At the PBEsol ΔSCF on HSE06 geometries level, a Si atom (bonded to 2 O at 1.64 to 1.65 Å and 2 Si at 2.28 to 2.32 Å; bonded to the added O; 1.2 Å into the Si from the interface) at interstitial O (charge 0; 0.5 Å into the Si from the interface) in a stack of Si4O5N2 on Si(001) (remark: atoms' shifts narrowly missed their lab check; one small model of the interface; the frozen core made Si's shifts 12% too large in test molecules) shows a Si 2p core-level shift (CLS) referenced to the same atom in the defect-free cell of 0.62 eV, a Si 2p chemical shift due to initial-state effects, relative to the same atom in the defect-free system of 0.38 eV and a final-state (screening) contribution to the Si 2p binding energy shift relative to the same atom in the defect-free structure of 0.24 eV.

According to HSE06 ΔSCF on r2SCAN geometries, Cd substituting for Ga next to Si substituting for Ga (Cd<sub>Ga</sub>–Si<sub>Ga</sub>) in alpha-gallium nitride (charge 0, atom: Si with 4 N at 1.73 to 1.79 Å, part of the defect) (remark: such values missed their lab check; the frozen core may make Si's shifts 10 to 20% too large) has a Si 2p core-level binding energy shift relative to substitutional Si on the Ga site in charge state +1 of -0.54 eV.

At the r2SCAN ΔSCF on HSE06 geometries level, a Si atom (bonded to 3 O at 1.66 to 1.69 Å and 1 Zr at 3.09 Å; 1.4 Å from the defect's centre; 0.2 Å into the amorphous SiO2 from the SiO2/Hf0.5Zr0.5O2 interface nearest the channel's lower face) at an O vacancy (charge 0; 0.9 Å into the amorphous Hf0.5Zr0.5O2 from the SiO2/Hf0.5Zr0.5O2 interface nearest the channel's lower face) in a stack of Hf<sub>0.5</sub>Zr<sub>0.5</sub>O<sub>2</sub>/SiO<sub>2</sub> (IL)/Si(001) (remark: atoms' shifts narrowly missed their lab check; one small model of the interface; a final state kept from drawing electrons into an empty level; the frozen core made Si's shifts 12% too large in test molecules; includes this model's interface dipole) shows a Si 2p binding energy minus its mean over interior atoms of the silicon without the defect of 2.28 eV.

At the r2SCAN ΔSCF level, P substituting for C next to a Si-site vacancy (P<sub>C</sub>–V<sub>Si</sub>) in 4H-silicon carbide (4H polytype, charge -3, on the Si site with 4 C at 1.88 to 1.89 Å and the C site with 4 Si at 1.89 Å, atom: Si with 3 C at 1.88 to 1.91 Å and 1 P at 2.18 Å, 2.2 Å from the defect) (remark: such values missed their lab check; the frozen core may make Si's shifts 10 to 20% too large) shows a Si 2p core-level shift relative to the same site in the perfect crystal of -1.39 eV, a Si 2p core-level shift with respect to the site-averaged pristine bulk value of -1.37 eV, a Si 2p BE shift due to initial-state effects, relative to the same lattice site in the pristine bulk of -1.18 eV and a final-state contribution to the Si 2p core-level shift relative to the same site in the perfect crystal of -0.21 eV.

At the PBEsol ΔSCF on HSE06 geometries level, a Si atom (bonded to 4 O at 1.60 to 1.63 Å; 3.9 Å from the defect's centre; 1.7 Å into the amorphous SiO2 from the SiO2/HfO2 interface nearest the channel's upper face) at interstitial O (charge 0; 1.1 Å into the amorphous SiO2 from the Si/SiO2 interface at the channel's upper face) in a stack of HfO2/SiO2 on Si(001) (remark: atoms' shifts narrowly missed their lab check; one small model of the interface; atoms move off their sites; the frozen core made Si's shifts 12% too large in test molecules) shows a Si 2p core-level shift (CLS) referenced to the same atom in the defect-free cell of -0.05 eV, a Si 2p chemical shift due to initial-state effects, relative to the same atom in the defect-free system of -0.06 eV and a final-state (screening) contribution to the Si 2p binding energy shift relative to the same atom in the defect-free structure of 0.01 eV.

At the HSE06 ΔSCF level, a Si atom (bonded to 3 O at 1.61 to 1.65 Å and 1 Si at 2.52 Å; 1.3 Å from the defect's centre; 5.6 Å into the amorphous SiO2 from the other interface) at an O vacancy (charge 0; 5.6 Å into the amorphous SiO2 from the interface) in a stack of SiO<sub>2</sub>/Si<sub>0.75</sub>Ge<sub>0.25</sub>(001) strained to Si (remark: atoms' shifts narrowly missed their lab check; one small model of the interface; the alloy is an ordered stand-in; the frozen core made Si's shifts 12% too large in test molecules) shows a Si 2p core-level shift (CLS) referenced to the same atom in the defect-free cell of -0.62 eV.

According to HSE06 ΔSCF, a Si atom (bonded to 4 Si at 2.33 to 2.35 Å; 2.6 Å from the defect's centre; 6.4 Å into the Si from the other interface) at interstitial H (charge -1; 8.9 Å into the Si from the interface) in a stack of SiO<sub>2</sub>-covered Si(001) (remark: atoms' shifts narrowly missed their lab check; one small model of the interface; the frozen core made Si's shifts 12% too large in test molecules) has a Si 2p binding energy minus its mean over interior atoms of the silicon without the defect of -0.57 eV.

At the r2SCAN ΔSCF on HSE06 geometries level, a Si atom (bonded to 4 O at 1.60 to 1.64 Å; 6.0 Å from the defect's centre; 3.5 Å into the amorphous SiO2 from the interface) at interstitial H (charge +1; 0.1 Å into the amorphous SiO2 from the interface) in a stack of N-incorporated SiO<sub>2</sub> on 4H-SiC(11-20) (remark: atoms' shifts narrowly missed their lab check; one small model of the interface; the frozen core made Si's shifts 12% too large in test molecules; includes this model's interface dipole) shows a ΔBE(Si 2p) vs. the interior average of defect-free 4H-SiC of 3.33 eV.

At the HSE06 ΔSCF level, a Si atom (bonded to 3 O at 1.62 to 1.66 Å and 1 Si at 2.51 Å; 1.2 Å from the defect's centre; 2.5 Å into the amorphous SiO2 from the Si/SiO2 interface at the channel's upper face) at an O vacancy (charge 0; 2.2 Å into the amorphous SiO2 from the Si/SiO2 interface at the channel's upper face) in a stack of ZrO<sub>2</sub>/SiO<sub>2</sub> (IL)/Si(001) (remark: atoms' shifts narrowly missed their lab check; one small model of the interface; the frozen core made Si's shifts 12% too large in test molecules; includes this model's interface dipole) shows a Si 2p binding energy minus its mean over interior atoms of the silicon without the defect of 3.07 eV.

According to r2SCAN ΔSCF on HSE06 geometries, a Si atom (bonded to 3 Si at 2.33 to 2.34 Å and 1 Ge at 2.38 Å; 2.6 Å from the defect's centre; 0.7 Å into the Si from the interface) at interstitial H (charge -1; 0.5 Å into the Si from the interface) in a stack of Si<sub>0.5</sub>Ge<sub>0.5</sub> biaxially strained to match the underlying Si(001) substrate (remark: atoms' shifts narrowly missed their lab check; one small model of the interface; the frozen core made Si's shifts 12% too large in test molecules; includes this model's interface dipole) has a Si 2p core-level shift (CLS) from the mean binding energy inside the Si<sub>0.5</sub>Ge<sub>0.5</sub> in the absence of the defect of -0.48 eV.

According to PBEsol ΔSCF on HSE06 geometries, a Si atom (bonded to 4 O at 1.60 to 1.64 Å; 2.8 Å from the defect's centre; 3.6 Å into the amorphous SiO2 from the interface) at an O vacancy (charge 0; 2.9 Å into the amorphous SiO2 from the interface) in a stack of atomistic model 2 of the all-amorphous SiO<sub>2</sub>-on-InGaZnO<sub>4</sub> stack (remark: atoms' shifts narrowly missed their lab check; one small model of the interface; includes a wider rearrangement of the stack; atoms move off their sites; the carrier is trapped on other atoms nearby; the frozen core made Si's shifts 12% too large in test molecules) has a Si 2p core-level shift (CLS) referenced to the same atom in the defect-free cell of -0.08 eV, a Si 2p chemical shift due to initial-state effects, relative to the same atom in the defect-free system of -0.06 eV and a final-state (screening) contribution to the Si 2p binding energy shift relative to the same atom in the defect-free structure of -0.02 eV.

According to HSE06 ΔSCF, a Si atom (bonded to 2 Si at 2.31 to 2.35 Å and 1 Ge at 2.40 Å; 2.4 Å from the defect's centre; 1.7 Å into the Si0.75Ge0.25 from the Si0.75Ge0.25/SiO2 interface at the channel's upper face) at a Si vacancy with added 3 H (charge -1; 3.2 Å into the Si0.75Ge0.25 from the Si0.75Ge0.25/SiO2 interface at the channel's upper face) in a stack of HfO2/SiO2 on Si0.75Ge0.25(001) strained to Si (remark: atoms' shifts narrowly missed their lab check; one small model of the interface; the alloy is an ordered stand-in; the frozen core made Si's shifts 12% too large in test molecules) has a Si 2p core-level shift (CLS) from the mean binding energy inside the Si<sub>0.75</sub>Ge<sub>0.25</sub> in the absence of the defect of -1.48 eV.

At the r2SCAN ΔSCF on HSE06 geometries level, an added Si atom (bonded to 3 N at 1.88 to 1.93 Å; 0.6 Å into the GaN from the interface at the Ga face (0001) of GaN) at a Ga dangling bond (backed by three N) with Si in place of the Ga (charge 0; 0.6 Å into the GaN from the interface at the Ga face (0001) of GaN) in a stack of slab of GaN with SiO<sub>2</sub>-covered polar faces (remark: atoms' shifts narrowly missed their lab check; one small model of the interface; the frozen core made Si's shifts 12% too large in test molecules; includes this model's interface dipole) shows a Si 2p BE shift (reference: mean peak position inside the amorphous SiO<sub>2</sub>, defect absent) of -2.56 eV.

According to r2SCAN ΔSCF on HSE06+D3(BJ) geometries, a Si atom (bonded to 4 O at 1.55 to 1.66 Å; 1.6 Å from the defect's centre; 2.4 Å into the amorphous SiO2 from the interface) at an O dangling bond (backed by one Si) (charge -1; 1.5 Å into the amorphous SiO2 from the interface) in a stack of amorphous SiO2 on monolayer MoS2 (remark: atoms' shifts narrowly missed their lab check; one small model of the interface; the frozen core made Si's shifts 12% too large in test molecules) has a Si 2p BE shift (reference: mean peak position inside the amorphous SiO<sub>2</sub>, defect absent) of -2.21 eV.

At the PBEsol ΔSCF on r2SCAN geometries level, S substituting for O next to Si substituting for Hf (S<sub>O</sub>–Si<sub>Hf</sub>) in baddeleyite-type hafnium oxide (charge 0, on the O site with 4 Hf at 2.14 to 2.25 Å, atom: Si with 4 O at 1.67 to 1.84 Å and 1 S at 2.20 Å, part of the defect) (remark: such values missed their lab check; the frozen core may make Si's shifts 10 to 20% too large) shows a Si 2p core-level binding energy shift relative to substitutional Si on the Hf site in charge state 0 of -0.28 eV.

According to HSE06 ΔSCF, a Si atom (bonded to 3 O at 1.68 to 1.71 Å and 1 Hf at 2.86 Å; 1.3 Å from the defect's centre; 0.6 Å into the amorphous SiO2 from the interface) at an O vacancy (charge -1; spin moment 1 μB; 0.6 Å into the amorphous SiO2 from the interface) in a stack of monoclinic HfO<sub>2</sub>(001) film on an amorphous SiO<sub>2</sub> substrate (remark: atoms' shifts narrowly missed their lab check; one small model of the interface; the mean of any spin-split line; the frozen core made Si's shifts 12% too large in test molecules) has a Si 2p BE shift (reference: mean peak position inside the amorphous SiO<sub>2</sub>, defect absent) of -2.61 eV.

According to HSE06 ΔSCF, a Si atom (bonded to 3 O at 1.65 to 1.68 Å and 1 Si at 2.38 Å; 1.3 Å from the defect's centre; 1.5 Å into the amorphous SiO2 from the interface) at an O vacancy (charge -1; spin moment 1 μB; 0.4 Å into the amorphous SiO2 from the interface) in a stack of SiO<sub>2</sub> with an underlying Si<sub>3</sub>N<sub>4</sub> layer (remark: atoms' shifts narrowly missed their lab check; one small model of the interface; the mean of any spin-split line; the carrier is trapped on other atoms nearby; the frozen core made Si's shifts 12% too large in test molecules) has a Si 2p core-level shift (CLS) referenced to the same atom in the defect-free cell of -1.52 eV.

According to PBEsol ΔSCF on HSE06 geometries, a Si atom (bonded to 3 N at 1.64 to 1.85 Å and 1 O at 1.66 Å; 0.0 Å from the defect's centre; 3.6 Å into the amorphous Si2N2O from the interface) at a Si dangling bond (backed by two N and one O) (charge +1; 3.6 Å into the amorphous Si2N2O from the interface) in a stack of Si<sub>2</sub>N<sub>2</sub>O-covered Si(001) (remark: atoms' shifts narrowly missed their lab check; one small model of the interface; the frozen core made Si's shifts 12% too large in test molecules) has a Si 2p core-level shift (CLS) referenced to the same atom in the defect-free cell of 1.43 eV, a Si 2p chemical shift due to initial-state effects, relative to the same atom in the defect-free system of 1.51 eV and a final-state (screening) contribution to the Si 2p binding energy shift relative to the same atom in the defect-free structure of -0.08 eV.

At the r2SCAN ΔSCF on HSE06 geometries level, a Si atom (bonded to 3 O at 1.66 to 1.70 Å and 1 Zr at 2.88 Å; 1.4 Å from the defect's centre; 0.9 Å into the amorphous SiO2 from the interface) at an O vacancy (charge 0; 0.3 Å into the amorphous Hf0.5Zr0.5O2 from the interface) in a stack of a-Hf<sub>0.5</sub>Zr<sub>0.5</sub>O<sub>2</sub>/a-SiO<sub>2</sub> stack (remark: atoms' shifts narrowly missed their lab check; one small model of the interface; the frozen core made Si's shifts 12% too large in test molecules) shows a Si 2p BE shift (reference: mean peak position inside the amorphous SiO<sub>2</sub>, defect absent) of -1.85 eV.

According to HSE06 ΔSCF, a Si atom (bonded to 3 N at 1.76 to 1.87 Å and 1 Si at 2.50 Å; 2.1 Å from the defect's centre; 1.1 Å into the amorphous Si3N4 from the interface) at an N vacancy (charge -1; 1.2 Å into the amorphous Si3N4 from the interface) in a stack of Si3N4 on Si(111) (remark: atoms' shifts narrowly missed their lab check; one small model of the interface; the frozen core made Si's shifts 12% too large in test molecules) has a Si 2p core-level shift (CLS) referenced to the same atom in the defect-free cell of -2.06 eV.

According to r2SCAN ΔSCF on HSE06 geometries, a Si atom (bonded to 4 N at 1.71 to 1.81 Å; 1.8 Å from the defect's centre; 4.3 Å into the amorphous Si3N4 from the interface at the N face (000-1) of Al0.25Ga0.75N) at an N dangling bond (backed by two Si) (charge +1; 3.4 Å into the amorphous Si3N4 from the interface at the N face (000-1) of Al0.25Ga0.75N) in a stack of slab of Al<sub>0.25</sub>Ga<sub>0.75</sub>N with Si<sub>3</sub>N<sub>4</sub>-covered polar faces (remark: atoms' shifts narrowly missed their lab check; one small model of the interface; the defect has rebonded away from its first site; the frozen core made Si's shifts 12% too large in test molecules) has a Si 2p BE shift (reference: mean peak position inside the amorphous Si<sub>3</sub>N<sub>4</sub>, defect absent) of 0.63 eV.